DFT results

| formula | case | method | remark | quadrupole coupling C_Q of ¹⁷O [MHz] |
|---|---|---|---|---|
| amorphous InGaZnO4 of low density (5.53 g/cm³) | O atom (bonded to 1 Ga and 2 Zn; 1.70 Å from the defect) at an O vacancy holding two H (charge +2; as one H on metal and a hydroxyl; the missing O was bonded to 1 Ga and 2 Zn; nearest metals Ga at 2.1 Å, Zn at 2.2 Å, Zn at 2.5 Å, Zn at 3.3 Å and Ga at 3.9 Å) | LAK on r2SCAN geometries | such values missed their lab check; a learned potential made the glass | 3.36 |